First-principles data

non-crystalline SiO$_2$ with 4.1 surface OH groups per square nanometer, reaction O-[C3H9Si]* + Ru(acac)2(CO)2 → O-Ru(acac)(CO)2* + [C3H9Si]acac (Ru(acac)2(CO)2 = bis(acetylacetonato)dicarbonylruthenium) at a full inhibitor layer of (dimethylamino)trimethylsilane (bound by SiMe3(NMe2) + H* → SiC3H9* + C2H7N; 2.8 per nm²), A = 1.45 nm² per cell
functional: ωB97M-V//r²SCAN+rVV10
remark: not checked against measurements; from a constrained structure, not a true saddle; one patch of a glass that a learned potential made; the slab has a lower form
energy of the transition state with respect to the separated reactants: 2.68 eV
E$_{TS}$ − E$_{IS}$, with the adsorbed state as initial state (IS): 3.62 eV

amorphous Si$_3$N$_4$, surface groups: 4.3 NH$_2$/nm² + 4.3 NH/nm², reaction [C5H7O2]* + MoO2Cl2 → Cl* + [C5H7O2]MoO2Cl at a full inhibitor layer of acetylacetone (enol) (bound by Hacac + NH2* → C5H7O2* + NH3; 3.4 per nm²), A = 1.16 nm² per cell
functional: HSE06-D3(BJ)//r²SCAN+rVV10
remark: not checked against measurements; a higher saddle may lie on the way; its edge-sharing tetrahedra may be unusually reactive; one patch of a glass that a learned potential made; the slab has a lower form
energy of the transition state with respect to the separated reactants: 2.56 eV
E$_{TS}$ − E$_{IS}$, with the adsorbed state as initial state (IS): 3.56 eV

bare Ru(0001), reaction Ru(PhEt)(Et-chd) → Ru(PhEt)* + Et-chd* (Ru(PhEt)(Et-chd) = (1-ethyl-1,4-cyclohexadiene)(ethylbenzene)ruthenium) at a full inhibitor layer of butanethiol (bound by BuSH → C4H9S* + ½ H2; 5.7 per nm²), less one molecule per cell,, 1.57 nm² cell
functional: rev-vdW-DF2//r²SCAN+rVV10
remark: not checked against measurements; from a constrained structure, not a true saddle
energy of the transition state with respect to the separated reactants: 4.68 eV
E$_{TS}$ − E$_{IS}$, with the adsorbed state as initial state (IS): 5.39 eV
shift of the transition-state energy by the inhibitor, inhibited less uninhibited surface, each at its best site: 6.34 eV

clean (110) facet of W, reaction [C5H4N]* + Mo(PhEt)2 → [C5H4N]Mo(PhEt)* + PhEt (Mo(PhEt)2 = bis(ethylbenzene)molybdenum) at a full inhibitor layer of pyridine (bound by pyridine → C5H4N* + ½ H2; 4.7 per nm²), A = 1.48 nm² per cell
functional: optB88-vdW//r²SCAN+rVV10
remark: not checked against measurements; a structure isn't fully relaxed; from a constrained structure, not a true saddle
energy of the transition state with respect to the separated reactants: 4.28 eV